Calculated properties

We ran r2SCAN on an O atom (bonded to 1 Ga and 2 Zn; 3.42 Å from the defect) at interstitial H (charge +1; as a hydroxyl; nearest metals In at 2.6 Å, Zn at 2.7 Å, In at 2.8 Å, Ga at 3.0 Å and In at 3.1 Å) in InGaZnO4 (amorphous, low density, 5.53 g/cm³) (remark: not checked against measurements; a learned potential made the glass; without the cell's charged background, about 0.2 eV higher per unit of positive charge; with the core hole its sign may differ) and found that its initial-state O 1s core-level binding energy shift relative to the O average in the defect-free film is 0.35 eV and its initial-state chemical shift of the O 1s XPS binding energy from the same atom's defect-free value is 0.00 eV.